First-principles data

## atomic H adsorbed on Rh(111) precovered with 15.9 Si per nm², 1.57 nm² cell
r2SCAN+rVV10//rev-vdW-DF2 results
remark: the same calculation in rev-vdW-DF2 missed its lab check on clean surfaces; the slab's lower magnetic state isn't used
formation energy (against H2(g)): -0.18 eV

## a free-standing (11-20) film of 8 cation layers cut from wurtzite (P63mc) ZnO, bare
one-shot HSE06 on r2SCAN+rVV10 orbitals and geometries results
remark: this method missed its lab check; the k-mesh can miss a band edge
ionisation energy (from the bulk band edge, mean of both faces): 7.33 eV

## low quartz (SiO2), defect pair of boron at the silicon position and nitrogen at the oxygen position, charge +1, C1 symmetry, local vibrational mode: the 2nd highest of 3
HSE06 at r2SCAN's lattice results
remark: its lab check passed, but had no case like this; may lie within the host's longitudinal optical band
harmonic wavenumber: 1336 cm-1

## fully lithiated graphite (LiC6)
LAK results
remark: not checked against measurements
product ρλ of resistivity and mean free path (constant mean free path, along a): 9.41 ×10⁻¹⁶ Ω m²
product ρλ of resistivity and mean free path (constant mean free path, along c): 41.0 ×10⁻¹⁶ Ω m²
product ρλ of resistivity and mean free path (constant mean free path, averaged over directions): 12.7 ×10⁻¹⁶ Ω m²

## the reaction CH3N* → CH3* + N* on Co(0001)
rev-vdW-DF2 results
remark: not checked against measurements
reaction energy (each species adsorbed separately): 0.12 eV

## low-density a-InGaZnO4 model with ρ = 5.53 g·cm⁻³, Zn atom (bonded to 5 O; 3.75 Å from the defect) at an O vacancy (charge +2; the missing O was bonded to 2 In, 1 Ga and 1 Zn; nearest metals Ga at 2.2 Å, In at 2.3 Å, In at 2.6 Å, Zn at 3.7 Å and Zn at 3.7 Å)
HSE06 on r2SCAN geometries results
remark: such values missed their lab check; a learned potential made the glass; includes a lasting rearrangement of the glass; the sign means little, as η is near 1
quadrupole coupling C_Q of ⁶⁷Zn: -19.2 MHz

## hydroxyl-covered monoclinic ZrO2(-111) with a bridging OH density of 4.5 × 10¹⁴ cm⁻², surface Zr atom (bonded to 6 O, and to O of the adsorbate; 1.6 Å below the adsorbate-free surface's top heavy atom; one of 2 alike) beside intact adsorbed hexafluoroacetylacetone (enol), θ = 0.75 nm⁻²
r2SCAN on r2SCAN+rVV10 geometries results
remark: at best metastable, as a reacted form is lower; a bond of the surface opens
Bader charge of Zr (ground state): 2.64 e
Bader charge of Zr (with the core hole, counting its charge): 2.70 e
range of the initial-state Zr 3d5/2 shifts over the like atoms (highest less lowest): 0.28 eV

## amorphous sp² network of BN, one He atom, at the minimum-energy site of one simulation cell, centre 3.14 Å from the closest atom of the guest-free glass, closest contact He···B = 3.14 Å
rev-vdW-DF2 on r2SCAN+rVV10 geometries results
remark: not checked against measurements; the glass is a bond-switching model
solution energy (from the free gas, negative if bound): -0.06 eV

## amorphous Ga-Zn-O with Ga:Zn = 1:2, Zn atom (neighbours O at 1.93, 1.94, 1.96 and 1.97 Å; nearest metal Zn at 2.78 Å; 4.0 Å from the defect) at an O vacancy (charge +1; the missing O was bonded to 1 Ga and 3 Zn; nearest metals Zn at 2.0 Å, Zn at 2.1 Å, Zn at 2.3 Å, Zn at 3.0 Å and Ga at 3.0 Å)
LAK on r2SCAN geometries results
remark: not checked against measurements; a learned potential made the glass; the isotropic part lacks core polarization; this form is never the stable one in HSE06
isotropic ⁶⁷Zn hyperfine coupling: -9.6 MHz
principal ⁶⁷Zn hyperfine value (smallest in size): -9.2 MHz
principal ⁶⁷Zn hyperfine value (middle in size): -9.6 MHz
principal ⁶⁷Zn hyperfine value (largest in size): -10.1 MHz

## O at the asymmetric 52.2° grain boundary (3 -4 0)/(2 -11 10) (Σ75) in fcc Cu, lowest arrangement found, 2.09 solute atoms per nm²
r2SCAN results
remark: not checked against measurements; the solute changed the boundary's structure
segregation energy from its most stable site in bulk Cu (negative if bound) (mean per solute atom): -1.28 eV

## NH2/NH-terminated amorphous Si3N4 (4.3 NH2/nm², 4.3 NH/nm²), MoO2Cl2 adsorbed on a full inhibitor layer of 2,2,6,6-tetramethyl-3,5-heptanedione (enol) (bound by Hthd + NH2* → C11H19O2* + NH3; 1.7 per nm²), less one molecule per cell,, 1.16 nm² supercell
optB88-vdW//r2SCAN+rVV10 results
remark: not checked against measurements; one patch of a glass that a learned potential made; the reference layer relaxed to a lower form; the slab has a lower form
molecular adsorption energy (negative if bound): -1.19 eV

## dissociative (e,2e) reaction of gas-phase RuFCl2 leading to neutral RuCl2 and the F⁺ ion
r2SCAN-D4//ωB97X-D3(BJ) results
remark: not checked against measurements
thermochemical threshold energy at 0 K: 21.22 eV

## zinc-blende InP, indium–phosphorus divacancy, lowest-energy configuration for each charge state
DD-r2SCAN results
transition level above valence band (+1/0): 0.33 eV
pressure coefficient of the transition level's height above the valence band (+1/0): -41 meV/GPa
pressure coefficient of the transition level's depth below the conduction band (+1/0): 129 meV/GPa

## AlClI2* on Al-terminated Al3Ta(110)
detailed balance with unit sticking on rev-vdW-DF2 results
remark: this method missed its lab check on binding energies
log10 of the desorption rate constant in s⁻¹ (200 °C): -9.1
log10 of the desorption rate constant in s⁻¹ (300 °C): -4.5
log10 of the desorption rate constant in s⁻¹ (400 °C): -1.3

## gaseous GaF2Br, name: bromodifluorogallium
ωB97X-D3(BJ) results
zero-point energy: 0.140 eV

## a-In–Ga–Zn–O with cation ratio In:Ga:Zn = 1:1:2, O atom (bonded to 2 In and 2 Zn; 3.58 Å from the defect) at interstitial H (charge -1; as a hydroxyl; nearest metals Zn at 2.6 Å, Zn at 2.6 Å, Ga at 2.6 Å, Ga at 2.6 Å and In at 2.9 Å)
r2SCAN results
remark: not checked against measurements; a learned potential made the glass; metals trap two of the electrons, and in HSE06 such forms are almost never as stable as charge +1; includes a lasting rearrangement of the glass; without the cell's charged background, about 0.2 eV higher per unit of positive charge; with the core hole its sign may differ
initial-state O 1s binding-energy shift (relative to its element's mean in the defect-free film): 0.01 eV
initial-state O 1s binding-energy shift (relative to the same atom without the defect): -0.09 eV